NH2/NH-terminated β-Si3N4(10-10) (4.5 NH2 nm⁻², 4.5 NH nm⁻²), band of the antisymmetric N-H stretch of weakly hydrogen-bonded NH2 bonded to Si (one mode per cell) at the reacting site after the step N-H* + Hf(NMe2)4 → N-Hf(NMe2)3* + HNMe2, A_cell = 1.3 nm² / r2SCAN+rVV10 (remark: such values missed their lab check in r2SCAN+rVV10; the product may have lower forms; rough for a hydrogen-bonded group) / band position with Morse anharmonic correction: 3360 cm-1
α-cristobalite SiO2(101) surface with 4.9 single silanol groups per nm², band of the O-H stretch of weakly hydrogen-bonded OH bonded to Si and Sn (one mode per cell) at the reacting site after the step Sn-O-H* + HfCl4 → Sn-O-HfCl3* + HCl (earlier: SnCl4 binds at O-H and loses Cl as HCl, then H2O replaces the grafted group's Cl with OH, releasing HCl (three times)), A_cell = 1.6 nm² / r2SCAN+rVV10 (remark: such values missed their lab check in r2SCAN+rVV10; the product may have lower forms; rough for a hydrogen-bonded group) / band position with Morse anharmonic correction: 3292 cm-1
a-InGaZnO4 terminated by OH at an areal density of 6.9 nm⁻², band of the O-H stretch of hydrogen-bonded OH bonded to Si (one mode per cell) at the reacting site after the step O-SiH2(NEt2)* + H2O → O-SiH2(OH)* + HNEt2 (earlier: SiH2(NEt2)2 binds at O-H and loses NEt2 as HNEt2), A_cell = 1.2 nm² / r2SCAN+rVV10 (remark: such values missed their lab check in r2SCAN+rVV10; one small patch, and a learned potential made the glass; the product may have lower forms; rough for a hydrogen-bonded group) / band position with Morse anharmonic correction: 2751 cm-1